Formula & Symmetry & System & Functional & Result \\
\hline
Zr2AuZn2Al3 & Fmm2 & - & r2SCAN meta-GGA & theoretical density 7.21 g/cm3; energy relative to competing phases 27 meV/atom; atomisation energy per atom 4.08 eV atom⁻¹; DOS at the Fermi level 0.30 per eV per atom \\
tetragonal As$_{2}$Mg$_{3}$Na$_{3}$P & P4/nmm, #129 & - & HSE06 hybrid DFT & theoretical energy gap 1.9 eV \\
V2SiB2 & P63/mmc & no spin & r2SCAN meta-GGA & atomic volume 10 Å³ per atom \\
trigonal gallium hafnium chloride (Ga$_{2}$HfCl$_{6}$) & P$\bar{3}$1m, #162 & - & r²SCAN+rVV10 & net spin moment 0.0 μ_B/atom \\
UCoP2 & P4/nmm & - & r2SCAN meta-GGA & ΔH$_{f}$ -0.9 eV atom⁻¹ \\
LiAgCrF6 & C2/c & - & r²SCAN+U & theoretical density 4.37 g/cm3 \\
monoclinic HgIO$_{3}$ & C2/m, #12 & - & HSE06 hybrid DFT & ΔH$_{f}$ -0.2 eV atom⁻¹ \\
orthorhombic AgF$_{2}$FeO & Pmma, #51 & - & r²SCAN+U & largest site-resolved magnetic moment 3.86 μ_B; μ$_{0M}$ 0.00 T; FM stabilisation energy against the most favourable competing order -244 meV per magnetic atom \\
orthorhombic calcium pentafluoroaluminate & Pnma, #62 & - & r2SCAN meta-GGA & energy relative to competing phases 6 meV/atom \\
CaRh5As3 & Cmcm & - & r²SCAN+rVV10 & ΔH$_{f}$ -0.6 eV atom⁻¹ \\
rhombohedral ordered YAs$_{0.25}$P$_{0.75}$ & R$\bar{3}$m, #166 & - & r2SCAN meta-GGA & net spin moment 0.0 μ_B/atom \\
tetragonal AsGaSi$_{2}$ & I$\bar{4}$2d, #122 & - & r²SCAN+rVV10 & ΔH$_{f}$ 0.0 eV atom⁻¹ \\